| Formula | Space group | Theory | Formation energy from the elements [eV atom⁻¹] |
|---|---|---|---|
| LuHf2ZrN5 | Cmcm, no. 63 | r2SCAN | -1.9 |
| Y2Pt | Pnma, no. 62 | r2SCAN | -1.0 |
| Cu2ZnSiSe4 | P-42m | r2SCAN | -0.5 |
| ScTi4N4 | C2/m, no. 12 | r2SCAN | -1.8 |
| Ga4SbAs3 | I-42m | r2SCAN+rVV10 | -0.4 |
| Th26N27 | Fm-3m | r2SCAN | -1.7 |
| CuRh2Te4 | Fd-3m, no. 227 | r2SCAN+rVV10 | -0.4 |
| W5Mo4S30 | P3, no. 143 | HSE06+D3 | -0.6 |
| ScHf4Ti4N11 | P-1, no. 2 | r2SCAN | -1.8 |
| Rh2NbAl | P4/mmm, no. 123 | r2SCAN | -0.8 |
| Hf31RuO64 | Cm, no. 8 | r2SCAN | -3.7 |
| LuIn3O6 | R3 | r2SCAN | -2.3 |
| Cu6MnHfSb6F42 | R-3, no. 148 | r2SCAN | -2.4 |
| BaCu6CdIn6O14 | R-3, no. 148 | HSE06 | -1.3 |
| HfTi2O6 | Pnma, no. 62 | HSE06 | -3.3 |
| RaBaGaTaO6 | F-43m, no. 216 | r2SCAN | -2.9 |